Simulation summary

[harmonic transition-state theory on rev-vdW-DF2] dissociation of adsorbed O2 into 2 O adatoms on Ru(0001) at an acetylacetonate coverage of 1.9 nm⁻², 1.59 nm² cell, acac: acetylacetonate (remark: this method missed its lab check on clean surfaces' barriers; any barrier to entering the layer is left out; no saddle, as the path falls straight to the products): log10 of the reaction probability per collision from the gas (300 °C, if the layer doesn't block it) = 0.0
[transition-state theory on ωB97M-V//PBE0-D3(BJ)] gas-phase reaction GeH3(NEtMe) → GeH2 + HNEtMe (remark: not checked against measurements): log10 of the high-pressure rate constant in s⁻¹ (200 °C) = -10.8, log10 of the high-pressure rate constant in s⁻¹ (300 °C) = -6.6, log10 of the high-pressure rate constant in s⁻¹ (400 °C) = -3.6
[scalar-relativistic ωB97M-V] Br–Te pair (neutral atoms, isolated), lowest electronic state found, relative to the separate atoms (remark: not checked against measurements): interaction energy (1.3 Å apart) = 66.29 eV, interaction energy (1.4 Å apart) = 44.30 eV, interaction energy (1.5 Å apart) = 29.00 eV, interaction energy (1.6 Å apart) = 18.37 eV, interaction energy (1.8 Å apart) = 6.077 eV, interaction energy (2 Å apart) = 0.546 eV
[PBE0-D3(BJ)//ωB97X-D3(BJ)] reaction Ru(OAc)(g) + e⁻ → Ru(g) + OAc⁺(g, rearranged) + 2e⁻ (remark: not checked against measurements; an atom's spin-orbit lowering may be too small): thermochemical threshold energy at 0 K = 11.29 eV
[r²SCAN+rVV10//rev-vdW-DF2] reaction Al(C2H5)2F* → Al(C2H5)F* + C2H5* on Al-terminated γ-TiAl(110) (remark: this method puts whole depositions too far uphill; the slab's lower magnetic state isn't used): reaction energy (each species adsorbed separately) = 0.08 eV
[optB88-vdW//rev-vdW-DF2] C/W(110) adlayer system with atomic C, 1.14 nm² cell (remark: lies above a mixture of thinner and denser layers in rev-vdW-DF2): mean formation energy per adsorbate (5.3 per nm², against CH4(g) and H2(g)) = 0.88 eV
[r²SCAN+rVV10] reconstruction of the F-bearing fluorinated (10-10) face of hexagonal wurtzite ZnO, after HF adsorption (6.0 molecules nm⁻²), 1.34 nm² cell (remark: a rebuilt layer, which a real surface needn't reach): mean Bader charge (added H bonded to 1 O) = 0.62 e, mean H-O bond length (added H bonded to 1 O) = 0.970 Å
[r²SCAN+rVV10] Ce-substituted polar orthorhombic HfO2 (6.25% of cation sites) with plane-by-plane dopant filling of adjacent cation planes normal to the Pca2_1 c axis, stress-free, Hf30Ce2O64 cell, single domain, axis 1 the long one and 3 along the polarization as counted from fluorite (remark: not checked against measurements): piezoelectric constant e33 = -1.54 C/m², piezoelectric constant e31 = -1.59 C/m², piezoelectric constant e32 = -1.52 C/m², piezoelectric constant e15 = -0.20 C/m², piezoelectric constant e24 = 0.63 C/m²
[r²SCAN+rVV10] porous organosilicate glass (SiCOH) with a CH3:Si ratio of 2:3 (Si27C18O45H54 model), reaction Si-O + H2 → Si-H + H-O of one molecule with one Si-O bond, at one 1.62 Å bond picked as typical, with the attacked Si bonded to 3 O and 1 C, and the leaving O to 2 Si at an angle of 139° to the bond (remark: the glass is a bond-switching model): zero-point correction to the energy of the molecule beside the bond before it reacts (relative to the free gas and the empty glass) = 0.03 eV, zero-point correction to the transition-state energy (relative to the free gas and the empty glass) = 0.13 eV, zero-point correction to the reaction energy (from the free gas and the empty glass) = 0.24 eV
[r²SCAN with HSE06 band edges] ordered Sc0.125Al0.875N [Cm], In-on-Al substitution, an ordered alloy, on the 2a site with 4 N neighbours at a mean 1.91 Å, in the growth that favours it most, with chemical potentials relative to the elements of 0 eV for In and -2.23 eV for Al (remark: the host itself is unstable; the chemical potentials are unsure; an unsure finite-size correction; not checked against measurements): formation energy with Fermi level at valence band top (charge -4) = 23.20 eV
[LAK on r²SCAN geometries] amorphous mixed oxide of indium, gallium and zinc in the atomic proportions 5:1:6, Zn atom (bonded to 4 O; 3.64 Å from the defect) at an O vacancy holding one H (charge +1; as H on metal; the missing O was bonded to 1 In, 1 Ga and 1 Zn; nearest metals Ga at 1.8 Å, Zn at 2.0 Å, In at 2.5 Å, Zn at 3.3 Å and In at 3.8 Å) (remark: such values missed their lab check; a learned potential made the glass; the sign means little, as η is near 1): quadrupole coupling C_Q of ⁶⁷Zn = 21.5 MHz
[PBEsol ΔSCF on r²SCAN+rVV10 geometries] fluorinated monoclinic HfO2(-111), with 18.3 F per nm², surface Hf atom (bonded to 3 O and 4 F, and to O of the adsorbate; 2.1 Å below the adsorbate-free surface's top heavy atom) beside intact adsorbed MeOH, coverage 0.76 per nm² (remark: its lab check passed, but had no case like this; the surface is metastable, as it has a lower form; a bond of the surface opens; less sure for a transition metal in a compound): core-level Hf 4f7/2 binding-energy shift (relative to the substrate's own line) = 0.96 eV